Computed values

Compound, System, Functional, Remark, Result
"NiSi₂ film grown by thermal ALD from sequential NiCl₂ and SiH₄ exposures, in that order, on Si-terminated NiSi₂(111)", "doses: 10 Pa for 2 s then 100 Pa for 10 s, with 5 s purges", a mean-field microkinetic model on rev-vdW-DF2 (worse than guessing on published processes), "this model missed its lab check; growth from the precursor alone may be false; some by-products' volatility is assumed; saturation is unsure, as dense layers rebuild the surface; self-limited growth, off the film's composition; the amount may depend on the film's assumed reach", net per-cycle Ni growth at 300 °C 4.0 atoms/nm²; net per-cycle Si growth at 300 °C 1.8 atoms/nm²
"thermal ALD of NiSi on Ni/Si-terminated NiSi(111) from Ni(dmap)2, then SiHCl3, then H2", "doses: 10 Pa for 2 s then 100 Pa for 10 s then 100 Pa for 10 s, with 5 s purges, dmap: 1-dimethylamino-2-propoxide", a mean-field microkinetic model on RPBE//rev-vdW-DF2 (worse than guessing on published processes), "this model missed its lab check; the precursor already loosens a ligand as it lands; the model has no sink for the precursor's carbon, so any that stays limits growth; saturation is unsure, as dense layers rebuild the surface; no growth of NiSi; that may be false, as this functional puts deposition too far uphill; not yet steady; deposition starts late, within 200 more cycles", net per-cycle Ni growth at 400 °C 0.014 atoms/nm²; net per-cycle Si growth at 400 °C 0.00 atoms/nm²
"thermal ALD of Ni2Si on Ni-terminated δ-Ni2Si(100) (axes b < a < c) from NiCp2, then Si3H8", "doses: 10 Pa for 2 s then 100 Pa for 10 s, with 5 s purges", a mean-field microkinetic model on r²SCAN+rVV10//rev-vdW-DF2 (worse than guessing on published processes), "this model missed its lab check; the model has no sink for the precursor's carbon, so any that stays limits growth; saturation is unsure, as dense layers rebuild the surface; no growth of Ni2Si, with solid SiC favoured; that may be false, as this functional puts deposition too far uphill; not yet steady", net per-cycle Ni growth at 200 °C 0.00 atoms/nm²; net per-cycle Si growth at 200 °C 0.0097 atoms/nm²